Task: estimate the binary-encounter-Bethe (BEB) theory on Hartree-Fock orbitals with an ωB97M-V threshold result for gaseous SeO2F2 (name: difluorodioxoselenium) (remark: not checked against measurements).
Answer: electron-impact ionisation rate coefficient for Maxwellian electrons at kT = 2 eV 1.7e-17 m³/s, electron-impact ionisation rate coefficient for Maxwellian electrons at kT = 3 eV 2.7e-16 m³/s, electron-impact ionisation rate coefficient for Maxwellian electrons at kT = 5 eV 3.1e-15 m³/s and electron-impact ionisation rate coefficient for Maxwellian electrons at kT = 10 eV 2.6e-14 m³/s